Computed values

According to DFT-LDA, Sc2InGa2N5 [C2/m] (remark: doubtful: it includes the strain energy of another functional's geometry) has an energy of formation of -1.00 eV per atom.
According to HSE, GeAs$_5$ [C2/m, monoclinic] (remark: doubtful: the cell and its end members may not have kept one structure) has an energy of mixing from Ge and As in the R-3m structure of -24.06 meV/atom.
At the TM level, a $\mathrm{Ag_{Mo}}$ center in Mo$_2$C [P$\bar{3}$1m, trigonal] (substitution level 1/18) shows a density of states within about 0.4 eV of the Fermi level of 0.582 states/eV per atom.
According to DFT-LDA, the (11$\bar{2}$0) facet of ordered PbS$_{0.2}$Te$_{0.8}$ [R$\bar{3}$m, rhombohedral] (film thickness 9.0 Å) has an ionization potential of 5.03 eV.
At the r2SCAN+SOC level, the (10$\bar{1}$1) facet of Nb$_7$Rh$_6$ [R$\bar{3}$m, rhombohedral] (film thickness 4.4 Å) (remark: doubtful: it includes the strain energy of another functional's geometry) shows a surface energy of 2.63 J/m².
According to r2SCAN+D3(BJ), a $\mathrm{Ta_{V}}$ center (site 2 of 2) in Mo$_2$V$_2$S$_3$Se$_5$ [Pm, monoclinic] (substitution level 1/4) has a lattice constant a of 5.685 Å, a lattice constant b of 3.278 Å, a lattice constant c of 12.53 Å, a mean distance from the doped site to its 6 nearest neighbours of 2.505 Å and a change in volume per atom of 1.788 %.
At the DFT-LDA level, a neutral $\mathrm{Va_{V}}$ center in VTe$_4$ [Cccm, orthorhombic] (in the vanadium-rich limit, using a cell of 30 atoms) (remark: doubtful: it includes the strain energy of another functional's geometry) shows a defect formation energy of 1.60 eV.
According to DFT-LDA, a $\mathrm{Sn_{Al}}$ center in Al$_6$Ge$_5$ [R$\bar{3}$c, rhombohedral] (substitution level 1/24) (remark: doubtful: it includes the strain energy of another functional's geometry) has a substitution energy of 0.90 eV.